Computed values

With r²SCAN+D3(BJ), we obtain for Te₃Bi₄ (R3̄m, rhombohedral) a formation energy of -0.2 eV per atom.
Calculations on Ga2GeTe (Pmn21) with DFT (PBEsol) yield a formation energy of -0.1 eV per atom.
With mBEEF, we obtain for stillwellite-type strontium borophosphate (P3₂21, trigonal) a formation energy of -3.0 eV per atom.
Calculations on In2Te3 (F-43m) with DFT-LDA (remark: doubtful: it includes the strain energy of another functional's geometry) yield a formation energy of -0.2 eV per atom. Experimentally, In2Te3 (cubic, F-43m) has a formation enthalpy of -191.6 kJ/mol (298 K).
With PBEsol+D3, we obtain for Ca₄Cd₂As₂BiSb (Cm, monoclinic) (remark: doubtful: it includes the strain energy of another functional's geometry) a formation energy of -0.9 eV per atom.
With SCAN, we obtain for magnesium hexafluorostannate (Fm3̄m, cubic) (remark: doubtful: it includes the strain energy of another functional's geometry) a formation energy of -3.1 eV per atom.
Calculations on SnGe₃O₆ (R3, rhombohedral) with HSE06 hybrid DFT (remark: doubtful: it includes the strain energy of another functional's geometry) yield a formation energy of -1.4 eV per atom.
With DFT (PBEsol), we obtain for BaGdFe₄O₇ (barium gadolinium iron oxide) (I4̄, tetragonal) a formation energy of -1.8 eV per atom.
Calculations on the Rh-Co-Ga compound RhCo₄Ga₅ (P4/mmm, tetragonal) with DFT (PBEsol) yield a formation energy of -0.4 eV per atom.
With RPA@r²SCAN, we obtain for V3SnGe5 (C2) a formation energy of -0.1 eV per atom.
With vdW-DF, we obtain for NbSn₂S₆ (niobium tin sulfide) (P3̄1m, trigonal) a formation energy of -0.8 eV per atom.
Calculations on In2B4N5P (P3m1) with rev-vdW-DF2 yield a formation energy of -0.2 eV per atom.
Calculations on the Cs-Mg-Zn-Bi compound CsMg₂Zn₂Bi₃ (R3̄m, rhombohedral) with r2SCAN meta-GGA yield a formation energy of -0.3 eV per atom.
With DFT (PBEsol), we obtain for Ti₆Tl₂O (titanium thallium oxide) (Fm3̄m, cubic) a formation energy of -0.7 eV per atom.
Calculations on the Mo-Pd compound MoPd₃ (R3̄m, rhombohedral) with RPA@r²SCAN yield a formation energy of -0.1 eV per atom.
Calculations on OsAl₂B₂ (osmium aluminum boride) (P4/mbm, tetragonal) with optB86b-vdW yield a formation energy of -0.2 eV per atom.